Mo-substituted SnO$_2$ (P42/mnm, Sn-site dopant fraction x = 4.17%, N_Mo = 1.1×10²¹ cm⁻³), periodic array of neutral dopants, at the undoped r2SCAN lattice, no spin-orbit coupling; r²SCAN (remark: not checked against measurements; dopant states pin the Fermi level, so the carrier count is an estimate); mean energy of the second-lowest majority-spin Mo d level in the conduction band (above the valence band edge): 2.86 eV; bottom of the second-lowest majority-spin Mo d level in the conduction band (above the valence band edge): 2.85 eV; top of the second-lowest majority-spin Mo d level in the conduction band (above the valence band edge): 2.88 eV; filling of the second-lowest majority-spin Mo d level in the conduction band: 0.0 %; share on Mo of the second-lowest majority-spin Mo d level in the conduction band: 77 %
ZnO (P63mc) with Mo on 6.25% of the Zn sites (2.6×10²¹ cm⁻³), periodic array of neutral dopants, at the undoped r2SCAN lattice, no spin-orbit coupling; TASK on r2SCAN geometries (remark: not checked against measurements; dopant states pin the Fermi level, so the carrier count is an estimate); mean energy of the second-lowest majority-spin Mo d level in the conduction band (above the valence band edge): 4.15 eV; bottom of the second-lowest majority-spin Mo d level in the conduction band (above the valence band edge): 3.53 eV; top of the second-lowest majority-spin Mo d level in the conduction band (above the valence band edge): 4.41 eV; filling of the second-lowest majority-spin Mo d level in the conduction band: 1 %; share on Mo of the second-lowest majority-spin Mo d level in the conduction band: 54 %
Mo-substituted SnO$_2$ (P42/mnm, Sn-site dopant fraction x = 6.25%, N_Mo = 1.7×10²¹ cm⁻³), periodic array of neutral dopants, at the undoped r2SCAN lattice, no spin-orbit coupling; r²SCAN (remark: not checked against measurements; dopant states pin the Fermi level, so the carrier count is an estimate); mean energy of the second-lowest majority-spin Mo d level in the conduction band (above the valence band edge): 2.89 eV; bottom of the second-lowest majority-spin Mo d level in the conduction band (above the valence band edge): 2.87 eV; top of the second-lowest majority-spin Mo d level in the conduction band (above the valence band edge): 2.94 eV; filling of the second-lowest majority-spin Mo d level in the conduction band: 0.0 %; share on Mo of the second-lowest majority-spin Mo d level in the conduction band: 76 %